First-principles data

When Ti₂W₂Co₂CuAg (Pm) (1/1 superlattice) is calculated with r2SCAN, the isotropic aggregate VS is 2.338 km s⁻¹ and the ΘD (elastic) is 324.1 K.
When Rb₂Zn₂AsP (P-6m2) (1/1 superlattice) is calculated with r2SCAN, the isotropic aggregate VS is 2.536 km s⁻¹ and the ΘD (elastic) is 277.8 K.